Calculated properties

crystal, system, functional, remark, kB T² d ln k_des/dT for molecular desorption at 250 °C [eV], log10 k_des (k_des in s⁻¹) for desorption of the intact molecule at 150 °C, log10 k_des (k_des in s⁻¹) for desorption of the intact molecule at 250 °C, log10 k_des (k_des in s⁻¹) for desorption of the intact molecule at 350 °C
methylated a-SiO₂ (SiOCH model) with 2.8 Si-CH₃ and 1.4 OH per nm², "bis(ethylcyclopentadienyl)ruthenium adsorbed on a full inhibitor layer of octylphosphonic acid (bound by OctPO3H2 + OH* → PC8H18O3* + H2O; 0.7 per nm²), simulation cell cross-section 1.45 nm²", transition-state theory on optB88-vdW//r²SCAN+rVV10, not checked against measurements; one patch of a glass that a learned potential made; the slab may have a lower form; with estimated vibrations, 1.09, 5.3, 7.8, 9.4